DFT results

1. PtIrSi2 (P2_1/m), -1.5% biaxial strain parallel to (100): DFT-PBEsol distance from Ir to its farthest first-shell neighbor 2.931 Å, relative change in the (100) interplanar spacing 1.012 %
2. Ir3TiO8 (C2/m), 5 GPa: DFT-PBEsol distance from Ir to its farthest first-shell neighbor 2.001 Å, relative volume variation -1.747 %
3. MnP-type IrSi (Pnma): DFT-PBE distance from Ir to its farthest first-shell neighbor 2.565 Å
4. IrRu4 (Cm), -3% uniaxial strain parallel to [010]: DFT-PBEsol distance from Ir to its farthest first-shell neighbor 2.726 Å, average Poisson strain 0.718 %
5. PdIrMn2 (C2/m), -1% biaxial strain parallel to (001): DFT-PBEsol distance from Ir to its farthest first-shell neighbor 2.733 Å, relative change in the (001) interplanar spacing 0.736 %
6. Pt2Ir2GeSi3 (Pm), +1% uniaxial strain parallel to [100]: DFT-r2SCAN distance from Ir to its farthest first-shell neighbor 3.076 Å, average Poisson strain -0.268 %
7. IrW3Ti4Si8 (Pm), 4 GPa: DFT-PBEsol distance from Ir to its farthest first-shell neighbor 2.574 Å, relative volume variation -1.991 %
8. NbIr2RuO8 (Cmm2), -1% biaxial strain parallel to (001): DFT-PBEsol distance from Ir to its farthest first-shell neighbor 2.062 Å, relative change in the (001) interplanar spacing 1.016 %
9. MnIr (C2/m), +0.75% biaxial strain parallel to (001): DFT-PBEsol distance from Ir to its farthest first-shell neighbor 2.703 Å, relative change in the (001) interplanar spacing -0.316 %
10. Pt3IrGe2Si2 (Pm), -1.5% biaxial strain in the (010) plane: DFT-PBEsol distance from Ir to its farthest first-shell neighbor 2.933 Å, relative change in the (010) interplanar spacing 1.903 %
11. IrMoO5 (Amm2), -2.4% biaxial strain in the (001) plane: DFT-r2SCAN distance from Ir to its farthest first-shell neighbor 2.055 Å, relative change in the (001) interplanar spacing 1.105 %
12. Ni3IrRu4 (Fmm2), -3% biaxial strain parallel to (010): DFT-PBEsol distance from Ir to its farthest first-shell neighbor 2.606 Å, relative change in the (010) interplanar spacing 2.561 %